At the MACE-MPA-0 (machine-learned potential) level, Mo2IrPt5 (Amm2) shows a polycrystalline shear wave velocity of 2.514 km/s and a Debye temperature derived from elastic moduli of 339.1 K. At the MACE-MPA-0 (machine-learned potential) level, Ni7Li4Cu (Pm) shows a polycrystalline shear wave velocity of 2.678 km/s and a Debye temperature derived from elastic moduli of 393.9 K. According to r2SCAN, Zn2HgCdSe4 (#6) has a polycrystalline shear wave velocity of 1.796 km/s and a Debye temperature derived from elastic moduli of 203.2 K. According to PET-MAD-S 1.6 (machine-learned potential), Ga4AuCu3Sc4 (#6) has a polycrystalline shear wave velocity of 2.632 km/s and a Debye temperature derived from elastic moduli of 340.4 K.